A (0001) slab of Rh (thickness ≈ 11 Å) was studied in GGA-PBEsol, where its electron work function equals 5.37 eV.